Calculated properties

TASK predicts that an As vacancy near the interface of Al2O3 on In-terminated InAs(001) (8.2 Å into the InAs from interface 2, the lower cation-terminated (001) face of InAs against Al2O3, at a site bonded to 4 In) (remark: one site in one model; a metastable level in HSE06; the same calculation in HSE06 missed its lab check) has a transition level above valence band of InAs (0/-1) of 0.28 eV.